Computed values

terbium tetraboride (space group No. 127) by RPBE -> elastic constant C33 417 GPa, elastic constant C44 105 GPa, elastic constant C66 127 GPa
B20 FeGe (space group P213) by AM05 -> lattice constant a 4.587 Å; vs observed: a = 4.698 Å (B20, single crystal)
Fe2BaSe3 (space group No. 62) by r2SCAN0 -> net magnetic moment 1.3 μB/atom
monoclinic europium phosphate by r2SCAN -> spin moment of Eu 6.00 μB